Simulation summary

Calculations on the (101) surface of LaCuMnSe3 (P21/m) (ending in Se over Mn, from the bulk band edges) with HSE06 yield a conduction band minimum below the vacuum level of 4.3 eV.

Calculations on a (0001) slab of barium calcium antimonide BaCa2Sb2 (P-3m1) (Ca termination above Sb) with r2SCAN+rVV10 yield a specific surface energy of 0.6 J/m².

With r2SCAN, we obtain for the intermetallic MnCoAl2 (110) surface (P4/mmm) (a half layer of Al termination above MnCo) an outward relaxation of surface Al atoms relative to the slab center of -0.08 Å.

With r2SCAN, we obtain for the intermetallic ScCu2 (001) surface (I4/mmm) (Sc termination above Cu and, on the other side, Cu termination above Cu) a surface energy averaged over both terminations of 1.85 J/m² and a mean tensile surface stress averaged over in-plane directions of 1.4 N/m.

With r2SCAN, we obtain for the (10-11) surface of NiAs-type CuSn (P63/mmc) (ending in half a plane of Cu over Sn) a direction-averaged surface stress (tensile positive) of 0.1 N/m.

With HSE06, we obtain for the (100) surface of Sr3GaP3 (Cmce) (ending in 2 Sr over 2 P, from the bulk band edges) a conduction band minimum below the vacuum level of 2.3 eV.

Calculations on a (010) slab of barium ruthenium fluoride Ba2RuF8 (C2/m) (2 F termination above Ba2RuF4) with r2SCAN yield a site-projected magnetic moment of the outermost Ru atoms of 1.15 μB.

Calculations on a (10-10) slab of terbium aluminum silicide TbAl2Si2 (P-3m1) (a half layer of Tb termination above AlSi) with r2SCAN yield a specific surface energy of 1.3 J/m².

Calculations on the (100) surface of Ba4TiAs4 (P-43n) (ending in 2 Ba over 2 As (out of Ba4As2) and Ti, from the bulk band edges) with HSE06 yield a VBM depth below vacuum of 2.7 eV.

Calculations on Ag(Si) in c-silicon with HSE06 yield a (+/0) donor level above the valence band of 0.16 eV, a (+/0) donor level below the conduction band of 0.98 eV, a (0/−) acceptor level above the valence band of 0.79 eV, a (0/−) acceptor level below the conduction band of 0.35 eV, a (−/2−) double acceptor level above the valence band of 1.12 eV and a (−/2−) double acceptor level below the conduction band of 0.03 eV. Experimentally, Si (Fd-3m) has a defect level above the valence band of 0.405 eV (for Ag, donor), a defect level below the conduction band of 0.79 eV (for Ag, donor), a defect level above the valence band of 0.34 eV (for Ag, 300 K, acceptor) and a defect level below the conduction band of 0.593 eV (for Ag, acceptor).

Calculations on H(i) in Bi6ZnO7(PO4)2 (C2) with DD-RSH-CAM yield a (+/−) transition level above the valence band of 4.02 eV and a (+/−) transition level below the conduction band of 0.96 eV.

Calculations on the (0001) surface of MoSeS (P-3m1) (ending in Se over Mo, from the bulk band edges) with r2SCAN+rVV10 yield a VBM depth below vacuum of 4.8 eV.

With r2SCAN, we obtain for a random alloy of MnIr0.5Ga0.5 (P4/mmm) a mean abs. μ_spin in Mn spheres of 3.73 μB.

With r2SCAN, we obtain for C diffusing interstitially in bixbyite scandia (charge state +4) (remark: this method missed its lab check) a three-dimensional diffusion barrier of 1.92 eV.

Calculations on v(Sr) in SrGa2Ge2O8 (P21/c) with r2SCAN with HSE06 band edges (remark: further charges may be stable) yield a free-to-bound emission linewidth at 300 K (electron capture in charge state -1) of 0.70 eV.

With r2SCAN, we obtain for the ordered Hf0.5Zr0.5Au2 (100) surface (P4/mmm) (ZrAu2 termination above HfAu2) a vacuum work function of 4.1 eV.

With r2SCAN+rVV10, we obtain for KAgHfTe2Se (P21/m) a theoretical smallest direct gap including spin–orbit coupling (SOC) of 0.30 eV.

With HSE06, we obtain for the Y(Al)-C(Al) complex in α-aluminum oxide (remark: the host may rearrange around C_Al–Y_Al(+3)) a total spin moment for q = +3 of 2 μB.

Calculations on the (001) surface of La2Co3NiP4 (P-4m2) (ending in La over P) with r2SCAN yield a vacuum work function of 2.6 eV.

Calculations on Zn4SeS3 (R3m) with r2SCAN yield an atomic volume of 20 Å³/atom.

Calculations on a (001) slab of copper magnesium indium sulfide CuMg2InS4 (I-42m) (a half layer of CuIn termination above 2 S, from the bulk band edges) with HSE06 yield a conduction band minimum below the vacuum level of 3.0 eV.

With r2SCAN, we obtain for the tantalum monohydride (001) surface (Cccm) (Ta termination above H and, on the other side, H termination above Ta) a surface energy averaged over both terminations of 2.56 J/m² and a mean tensile surface stress averaged over in-plane directions of 4.6 N/m.

Calculations on a self-trapped hole in MgGe2O5 (P-1) with r2SCAN yield a self-trapping energy of 0.91 eV, a trap level above the valence band edge of 2.48 eV and a lattice distortion energy of 1.57 eV.

With r2SCAN+U+rVV10, we obtain for the CoSb2S2O4F12 (010) surface (P-1) (F termination above F and S, from the bulk band edges) a VBM depth below vacuum of 8.4 eV.